Computed values

When GeAl2HfO6 in P4/mmm, no. 123 is calculated with WC, the mean electron effective mass is 0.42 electron masses. When Sn3GeO8 in C2/m (+3% biaxial strain in the (001) plane, other dimensions held) is calculated with PBEsol (remark: doubtful: the gap is so narrow that the bands may be inverted), the mean electron effective mass is 0.13 electron masses. When GeSi2N4 in Cc (-1% biaxial strain in the (001) plane) is calculated with GFN1-xTB (tight binding), the mean electron effective mass is 0.72 electron masses. We ran PBE on Na4ZrCO6 in C2, no. 5 (biaxially strained by -1.5% in the (010) plane) and found that its mean electron effective mass is 0.59 electron masses. We ran SCAN on SnWO5 in I4mm (on the lattice of TiWO5) (remark: doubtful) and found that its mean electron effective mass is 1.07 electron masses. We ran PBE on YScAlN3 in I4mm, no. 107 and found that its mean electron effective mass is 0.23 electron masses. When Pb2AlTaO6 in P4/mmm, no. 123 (shear strain of +1.5% between the [001] and [110] directions) is calculated with PBEsol (remark: doubtful: the differences between the cells may be largely numerical noise or rounding), the mean electron effective mass is 0.41 electron masses. When ScAlO3 (scandium aluminate) in R3c, no. 161 is calculated with PBEsol (remark: doubtful), the mean electron effective mass is 3.84 electron masses. We ran GLLB-SC on Li8PbO6 (octalithium plumbate) in R-3, no. 148 (shear strain of +6.75% between the [1-100] and [0001] directions) and found that its mean electron effective mass is 0.86 electron masses. When YNbO4 in P-4m2 is calculated with PBE (remark: doubtful), the mean electron effective mass is 0.62 electron masses. We ran PBEsol on ZrC (zirconium monocarbide) in P6_3mc, no. 186 (-3% biaxial strain in (0001), no Poisson relaxation) and found that its mean electron effective mass is 0.31 electron masses. We ran PBEsol on K2Sn2Se5 in C2/c (-1% biaxial strain in the (010) plane) and found that its mean electron effective mass is 0.21 electron masses. When HfSSe in C2/m, no. 12 is calculated with PBE+D3(BJ) (remark: doubtful), the mean electron effective mass is 0.43 electron masses. When SnHf3O8 in Immm, no. 71 (using the SnGe3O8 cell parameters) is calculated with PBE, the mean electron effective mass is 0.59 electron masses. When Cd2V2O7 in C2/m (-1.2% biaxial strain in the (001) plane) is calculated with PBE, the mean electron effective mass is 1.51 electron masses. Measurements on ZnS (phase not stated) find an electron mass of 0.28 m_e (300 K). When 10H-zinc(II) sulfide is calculated with GLLB-SC, the mean electron effective mass is 0.20 electron masses. We ran BLYP on NiAs-type magnesium telluride (+2% biaxial strain in (10-10), no Poisson relaxation) and found that its mean electron effective mass is 0.27 electron masses. When rhombohedral aluminium carbide (biaxially strained by +3% in the (0001) plane) is calculated with PBEsol (remark: doubtful), the mean electron effective mass is 0.31 electron masses. When AuLiBrI in P3m1, no. 156 is calculated with PBE+D3(BJ), the mean electron effective mass is 0.20 electron masses. We ran rev-vdW-DF2 on ordered GeS0.5Se0.5 in Pmn2_1, no. 31 (+3% biaxial strain in (010), no Poisson relaxation) and found that its mean electron effective mass is 0.27 electron masses. We ran PBEsol on GaB4P5 in Cm, no. 8 (biaxially strained by +2.4% in the (001) plane) and found that its mean electron effective mass is 0.31 electron masses. When Cs2PtI6 in Fm-3m is calculated with r2SCAN, the mean electron effective mass is 0.41 electron masses. We ran PBE on Hf3GeO8 in P-43m (+1% biaxial strain in the (111) plane) and found that its mean electron effective mass is 1.47 electron masses. We ran r2SCAN on MoO3 (molybdic oxide) in Pna2_1, no. 33 (shear strain of +1.5% between the [001] and [010] directions) and found that its mean electron effective mass is 0.49 electron masses. When KH2PO3Te in Cm, no. 8 ([010] axis strained by +2.4%, remaining dimensions unchanged) is calculated with PBEsol, the mean electron effective mass is 0.57 electron masses. We ran r2SCAN on Sc2AlIn3N6 in C2/m, no. 12 and found that its mean electron effective mass is 0.23 electron masses. We ran PBE on Sn2GeSiO8 in Cmm2, no. 35 (biaxially strained by -2.4% in the (010) plane) and found that its mean electron effective mass is 0.25 electron masses. Experiment gives SiO2 (amorphous) an electron mass of 0.5 m_e (film, tunnelling effective mass, thermally grown thin oxide, Fowler-Nordheim tunnelling). We ran PBEsol on β-quartz silicon dioxide (uniaxial strain ε = -3.6% along [1-100]) and found that its mean electron effective mass is 0.52 electron masses. When ordered Cd0.75Zn0.25Se in Pm, no. 6 (uniaxial strain ε = +2.4% along [100]) is calculated with LDA, the mean electron effective mass is 0.05 electron masses. Measurements on SnO2 (P42/mnm) find an electron mass of 0.3 m_e (density-of-states). We ran PBE on rutile SnO2 in P42/mnm and found that its mean electron effective mass is 0.16 electron masses. When CdZn3Se4 in P-43m (on the lattice of CdZn3S4) is calculated with PBEsol, the mean electron effective mass is 0.11 electron masses. We ran PBE on SrCaTi2O6 in I-42m, no. 121 (biaxially strained by -3% in the (001) plane) (remark: doubtful) and found that its mean electron effective mass is 0.94 electron masses.